Computed values

formula, symmetry, system, method, remark, result
cubic Al1 Mn4 W1, F-43m, -, vdW-DF-cx, -, DOS near EF (about ±0.2 eV) 1.377 states/eV per atom; spin polarization around the Fermi energy -0.05 %
rhombohedral Mg1 Nd1 O1 P1, R-3m, "(11-20) biaxial strain, ε = +0.8%", PET-OMat-S (machine-learned potential), -, atomic volume 19.4 Å³/atom
monoclinic Co1 Ge4 Pt3, Pm, -, DFT (PBEsol), -, atomic volume 15.2 Å³/atom
tetragonal Co1 Li2 Mn1, P4/mmm, -, DFT (r2SCAN), doubtful, atomic volume 13.9 Å³/atom